DFT results

GeSi5N8 in I-4, neutral Si vacancy (site 2 of 2), 28-atom cell | LDA | total spin moment per cell: 4 μ_B | largest local spin magnetic moment μ_spin: 0.541 μ_B
chromium silicon telluride (CrSiTe3), 2D sheet | HSEsol | IP: 5.42 eV
aluminium oxide (Al2O3) in R-3, (11-20) surface, 9.6 Å thick film | SevenNet-l3i5 (machine-learned potential) | surface formation energy: 1.62 J/m2; vs lab value: Al2O3 (phase not stated): mean surface energy = 0.905 J/m² (polycrystal)
SnPb3Te4 in Pm-3m | r²SCAN+rVV10 (remark: doubtful: the cell and its end members may not have kept one structure) | ΔE_mix vs. Fm-3m SnTe and Fm-3m PbTe: 5.330 meV atom⁻¹